crystal, space group, system, functional, result
monoclinic Sr2GeF8, No. 12, CB electrons, HSE06 + SOC, Seebeck coefficient at 600 K and a carrier concentration of 1e+18 cm⁻³ -529 uV/K; Seebeck coefficient at 600 K and a carrier concentration of 1e+19 cm⁻³ -333 uV/K; Seebeck coefficient at 600 K and a carrier concentration of 1e+20 cm⁻³ -152 uV/K; Seebeck coefficient at 600 K and a carrier concentration of 1e+21 cm⁻³ -42 uV/K
rhombohedral Pb3Li8, No. 166, -, PBEsol + SOC, superconducting Tc for a Coulomb pseudopotential of 0.10 0.16 K; superconducting Tc for a Coulomb pseudopotential of 0.16 0.00 K
triclinic Hf3Lu4O12, No. 2, CB electrons, r2SCAN + SOC, Seebeck coefficient at 900 K and a carrier concentration of 1e+18 cm⁻³ -732 uV/K; Seebeck coefficient at 900 K and a carrier concentration of 1e+19 cm⁻³ -534 uV/K; Seebeck coefficient at 900 K and a carrier concentration of 1e+20 cm⁻³ -336 uV/K; Seebeck coefficient at 900 K and a carrier concentration of 1e+21 cm⁻³ -142 uV/K
trigonal Ru3PtY2Ba6O18, No. 156, -, r2SCAN and HSE06, elastic stiffness constant C11 207 GPa; elastic stiffness constant C12 77.9 GPa; elastic stiffness constant C13 86.5 GPa; elastic stiffness constant C33 215 GPa; elastic stiffness constant C44 12.4 GPa; elastic stiffness constant C14 -1.9 GPa